Calculated properties

fluorinated bixbyite Y2O3(111), with 3.1 bridging F per nm², etch step *YF2 + *O + HF(g) + H2O(g) → *YF2-F + *O-H + H2O(g) (HF splitting its H-F bond over YF2 and O, with H2O as the proton's relay), periodic surface cell, 1.94 nm² in area | ωB97M-V//r²SCAN+rVV10 (remark: not checked against measurements) | co-adsorption energy of both molecules before reaction (negative if bound) -1.89 eV | reaction energy (from the separated reactants to the separated products) -1.62 eV | reaction energy (from the separated reactants to the separated products, at the best site found) -1.76 eV | reaction energy (from the separated reactants to the adsorbed products, before desorption) -2.74 eV | desorption energy of the gaseous product 1.12 eV
amorphous Si₃N₄ surface bearing 4.3 fluorine atoms and 4.3 NH groups per square nanometer, etch step (*N)2SiF2 + HF(g) + H2O(g) → (*N)SiF3 + *NH + H2O(g) (HF breaking the Si-N back bond, with H2O as the proton's relay; once the site has reacted with 1 HF), cleavage of the 1.72 Å bond of the Si initially coordinated by F at 1.58 and 1.58 Å and N at 1.72 and 1.74 Å, cell area 1.16 nm² | rev-vdW-DF2//r²SCAN+rVV10 (remark: not checked against measurements; one patch of a glass that a learned potential made; one site of one small amorphous model; the surface is metastable, as it has a lower form) | co-adsorption energy of both molecules before reaction (negative if bound) -1.12 eV | reaction energy (from the separated reactants to the separated products, at the best site found) -1.30 eV
amorphous Al2O3 with 7.2 OH per nm², etch step *Al + *OH + HF(g) + NH3(g) → *Al-F + H2O(g) + NH3(g) (HF turning OH into H2O, with NH3 as the proton's relay), 1.11 nm² cell | HSE06-D3(BJ)//r²SCAN+rVV10 (remark: not checked against measurements; one patch of a glass that a learned potential made; the surface is metastable, as it has a lower form) | co-adsorption energy of both molecules before reaction (negative if bound) -1.61 eV | reaction energy (from the separated reactants to the separated products) -0.62 eV | reaction energy (from the separated reactants to the adsorbed products, before desorption) -1.68 eV | desorption energy of both gaseous products 1.06 eV
amorphous Si2N2O with 1.7 NH2, 3.4 OH and 3.4 NH per nm², etch step (*N)(*O)2Si(NH2) + HF(g) + H2O(g) → (*N)(*O)2SiF + H2O(g) + NH3(g) (HF replacing NH2, with H2O as the proton's relay), at the Si that starts bonded to O at 1.63, O at 1.64, N at 1.71 and N at 1.72 Å, whose 1.71 Å bond breaks, 1.18 nm² cell | r²SCAN+rVV10 (remark: not checked against measurements; one patch of a glass that a learned potential made; one site of one small amorphous model; the surface is metastable, as it has a lower form) | co-adsorption energy of both molecules before reaction (negative if bound) -1.46 eV
Si(100)-(2×1), with one OH and one H on each dimer, and every OH on the same side of the row, etch step (*Si)2(*SiH)Si(OH) + HF(g) + HF(g) → (*Si)2(*SiH)SiF + HF(g) + H2O(g) (HF replacing OH, with a second HF as the proton's relay), 1.18 nm² cell | ωB97M-V//r²SCAN+rVV10 with a CCSD(T) cluster correction (remark: not checked against measurements) | co-adsorption energy of both molecules before reaction (negative if bound) -0.98 eV | reaction energy (from the separated reactants to the separated products) -0.31 eV | reaction energy (from the separated reactants to the adsorbed products, before desorption) -1.13 eV | desorption energy of both gaseous products 0.82 eV
Ge(110) with a single hydrogen atom chemisorbed on each first-layer germanium atom, etch step (*Ge)(*GeH)2GeH + HF(g) + HF(g) → (*Ge)(*GeH)2GeF + HF(g) + H2(g) (HF replacing H, with a second HF as the proton's relay), simulation box with 1.36 nm² in-plane area | HSE06-D3(BJ)//r²SCAN+rVV10 with a ωB97M-V cluster correction (remark: not checked against measurements) | co-adsorption energy of both molecules before reaction (negative if bound) -0.43 eV | reaction energy (from the separated reactants to the separated products) -0.32 eV | reaction energy (from the separated reactants to the adsorbed products, before desorption) -0.78 eV | desorption energy of both gaseous products 0.46 eV
OH-covered SiO₂ (0001) surface (α-quartz model) with 9.7 silanediol-type hydroxyls per nm², counted as OH, etch step (*O)2Si(OH)2 + HF(g) + HF(g) → (*O)SiF(OH)2 + *OH + HF(g) (HF breaking the Si-O back bond, with a second HF as the proton's relay), periodic surface cell, 1.44 nm² in area | ωB97M-V//r²SCAN+rVV10 (remark: not checked against measurements) | co-adsorption energy of both molecules before reaction (negative if bound) -0.92 eV | reaction energy (from the separated reactants to the separated products) 0.44 eV | reaction energy (from the separated reactants to the separated products, at the best site found) -0.21 eV | reaction energy (from the separated reactants to the adsorbed products, before desorption) 0.01 eV
InP(100)-(2×2), ending in P dimers with one H each, etch step *In + *PH + HF(g) + NH3(g) → *In-F + *PH-H + NH3(g) (HF splitting its H-F bond over In and PH, with NH3 as the proton's relay), periodic surface cell, 1.39 nm² in area | rev-vdW-DF2//r²SCAN+rVV10 (remark: not checked against measurements) | co-adsorption energy of both molecules before reaction (negative if bound) -1.14 eV | reaction energy (from the separated reactants to the separated products) -0.52 eV | reaction energy (from the separated reactants to the adsorbed products, before desorption) -0.77 eV | desorption energy of the gaseous product 0.25 eV
(100)-(2×1) Si₀.₅Ge₀.₅ with one H on each dimer atom, etch step (*Ge)GeF3 + HF(g) + H2O(g) → *GeH + GeF4(g) + H2O(g) (HF breaking the last Ge-Ge back bond, with H2O as the proton's relay; once the site has reacted with 2 HF), periodic surface cell, 1.22 nm² in area | RPBE//r²SCAN+rVV10 (remark: not checked against measurements; one random arrangement of the alloy) | co-adsorption energy of both molecules before reaction (negative if bound) -0.31 eV | reaction energy (from the separated reactants to the separated products) -0.06 eV | reaction energy (from the separated reactants to the adsorbed products, before desorption) 1.19 eV | desorption energy of both gaseous products -1.25 eV
chlorinated rutile TiO2(110), with 2.6 terminal Cl and 2.6 bridging Cl per nm², etch step *TiCl2 + *O + HF(g) + HF(g) → *TiCl2-F + *O-H + HF(g) (HF splitting its H-F bond over TiCl2 and O, with a second HF as the proton's relay), at a site where one Ti atom starts bonded to O at 1.83, O at 1.84, O at 1.96, O at 2.01, Cl at 2.47, Cl at 2.50 Å, 1.15 nm² cell | ωB97M-V//r²SCAN+rVV10 (remark: not checked against measurements; includes the strain of a crowded layer; sensitive to the slab's thickness) | co-adsorption energy of both molecules before reaction (negative if bound) -1.78 eV
fluorinated monoclinic HfO2(001), with 7.6 bridging F per nm², etch step *HfF2 + *O + HF(g) + HF(g) → *HfF2-F + *O-H + HF(g) (HF splitting its H-F bond over HfF2 and O, with a second HF as the proton's relay), 1.06 nm² cell | HSE06-D3(BJ)//r²SCAN+rVV10 (remark: not checked against measurements; the surface is metastable, as it has a lower form) | co-adsorption energy of both molecules before reaction (negative if bound) -1.39 eV | reaction energy (from the separated reactants to the separated products) -1.54 eV | reaction energy (from the separated reactants to the adsorbed products, before desorption) -2.11 eV | desorption energy of the gaseous product 0.58 eV
amorphous InGaZnO4 with 6.9 OH per nm², etch step *Ga + *OH + HCl(g) + H2O(g) → *Ga-Cl + H2O(g) + H2O(g) (HCl turning OH into H2O, with H2O as the proton's relay, with its Cl going to Ga), 1.16 nm² cell | r²SCAN+rVV10 (remark: not checked against measurements; one patch of a glass that a learned potential made; the surface is metastable, as it has a lower form) | co-adsorption energy of both molecules before reaction (negative if bound) -1.17 eV | reaction energy (from the separated reactants to the separated products) -0.75 eV | reaction energy (from the separated reactants to the separated products, at the best site found) -0.80 eV | reaction energy (from the separated reactants to the adsorbed products, before desorption) -1.99 eV | desorption energy of both gaseous products 1.24 eV